Calculated properties

[DFT-HSE06] Ca3Zn4 (C2/m), Li substituting for Zn (8-fold site), 1 in 20: N(E) within ~0.4 eV of EF = 0.569 states/eV per atom
[r2SCAN+rVV10] Al4Cu3Mn (P4/mmm, #123): N(E) within ~0.4 eV of EF = 0.273 states/eV per atom, electron spin polarization in an energy window around EF = -16.79 %, maximum spin magnetic moment on a single atom = 3.077 Bohr magnetons
[BEEF-vdW] Ba5Bi2P (P-1, #2), selenium substituting for phosphorus, site fraction 1/4: N(E) within ~0.4 eV of EF = 0.647 states/eV per atom
[r2SCAN-L] Ga3N2Sc7 (Cmmm, #65), neutral scandium vacancy defect (site 1 of 4), 24-atom host supercell: N(E) within ~0.4 eV of EF = 0.532 states/eV per atom
[r2SCAN+SOC] Ca5Mg4Sr (P4/mmm, #123), hafnium substituting for calcium (site 2 of 3), site fraction 1/20: N(E) within ~0.4 eV of EF = 0.890 states/eV per atom
[HISS] PdAu2In (P4/mmm): N(E) within ~0.4 eV of EF = 0.316 states/eV per atom
[DFT-HSE06] Hf2Zr2MoC5 (R3m), neutral Mo-on-Zr antisite (site 2 of 2), 30-atom cell: N(E) within ~0.4 eV of EF = 0.206 states/eV per atom
[DFT-r2SCAN] Au3CuGa4Sr2 (C222, #21), neutral interstitial copper, 30-atom host supercell: N(E) within ~0.4 eV of EF = 0.385 states/eV per atom
[HISS] Al3Mo2Zn9 (P-3m1, #164): N(E) within ~0.4 eV of EF = 0.221 states/eV per atom
[r2SCAN+SOC] GaNi3Te2, 2D slab: N(E) within ~0.4 eV of EF = 0.587 states/eV per atom
[HISS] Mo3Nb5 (P4/mmm, #123), neutral niobium vacancy defect (site 2 of 3), 32-atom host supercell: N(E) within ~0.4 eV of EF = 0.752 states/eV per atom
[TM] MoNbTa6 (Cmmm, #65), neutral niobium-on-molybdenum antisite, 32-atom host supercell: N(E) within ~0.4 eV of EF = 1.267 states/eV per atom